monoclinic Cr6AlGa2C3 (C2/m) was studied in PBEsol, where its density of states within about 0.4 eV of the Fermi level equals 0.903 states/eV per atom, its spin polarisation near the Fermi level equals -3.39 %, its shear modulus (Hill average) equals 80.86 GPa, its Young's modulus (Hill average) equals 212.1 GPa, its highest zone-centre vibration of the computed cell equals 741.3 cm⁻¹ and its largest spin moment on one atom equals 0.589 μB.
rhombohedral perovskite LaCuO3 was studied in HSEsol, where its density of states within about 0.4 eV of the Fermi level equals 0.176 states/eV per atom.
Within r2SCAN, orthorhombic Sc3Rh3FeCo2Cd3 (Imm2) (remark: doubtful: it relaxed to a cell whose proportions differ from the given one's by over 8%) is found to have a density of states within about 0.4 eV of the Fermi level of 0.572 states/eV per atom, a spin polarisation near the Fermi level of -29.13 %, a largest spin moment on one atom of 3.150 μB and an energy of mixing from ScRhFeCd and ScRhCoCd in the F-43m structure of -8.940 meV/atom.
Within r2SCAN+SOC, tetragonal HfZr5Rh4Cu2 (I4mm) (biaxially strained by +1.5% in the (110) plane) is found to have a density of states within about 0.4 eV of the Fermi level of 0.812 states/eV per atom, an energy relative to the unstrained cell of 2.986 meV/atom and a mean in-plane stress, positive in tension of 1.747 GPa.
monoclinic ReMo2S5Te (Cm) was studied in revTPSS, where its density of states within about 0.4 eV of the Fermi level equals 0.492 states/eV per atom.
W4Nb2C3Si3 (P3m1) was studied in PBEsol, where its density of states within about 0.4 eV of the Fermi level equals 0.479 states/eV per atom, its shear modulus (Hill average) equals 122.5 GPa, its Young's modulus (Hill average) equals 319.4 GPa, its elastic constant C11 equals 372.1 GPa, its elastic constant C12 equals 202.7 GPa and its elastic constant C13 equals 216.1 GPa.
Within rVV10+SOC, trigonal Re4S5Se3 (P3m1) (constrained to the W4S5Se3 lattice) (remark: doubtful) is found to have a density of states within about 0.4 eV of the Fermi level of 0.870 states/eV per atom, a largest spin moment on one atom of 0.071 μB and a largest orbital moment on one atom, in size of 0.015 μB.
Within HSE06, Ga2AlAs3 (F222) is found to have a density of states within about 0.4 eV of the Fermi level of 0.278 states/eV per atom.
Within r2SCAN+rVV10, monoclinic Ta10VMo (C2/m) is found to have a density of states within about 0.4 eV of the Fermi level of 1.198 states/eV per atom.
Within HSE06, Pd4Pt (Fmmm) is found to have a density of states within about 0.4 eV of the Fermi level of 1.265 states/eV per atom.
orthorhombic HfTa2C2 (Immm) was studied in HSE06, where its density of states within about 0.4 eV of the Fermi level equals 0.244 states/eV per atom and its highest zone-centre vibration of the computed cell equals 734.0 cm⁻¹.
Within PBEsol+SOC, monoclinic Fe4Pt4AlGa (P2/m) is found to have a density of states within about 0.4 eV of the Fermi level of 0.787 states/eV per atom, a largest spin moment on one atom of 2.614 μB, a largest orbital moment on one atom, in size of 0.044 μB and an energy of mixing from Fe2Pt2Al and Fe2Pt2Ga in the C2/m structure of -1.224 meV/atom.